Computed values

Q: What does harmonic transition-state theory on RPBE//rev-vdW-DF2 give for scission of surface-bound CH3C into surface-bound CH3 and a carbon adatom on Ru(10-15)?
A: The log10 of the forward rate constant in s⁻¹ (200 °C) is 1.6, the log10 of the forward rate constant in s⁻¹ (300 °C) is 3.6, the log10 of the forward rate constant in s⁻¹ (400 °C) is 5.0 and the log10 of the backward rate constant in s⁻¹ (300 °C, per site at unit coverages) is 1.8.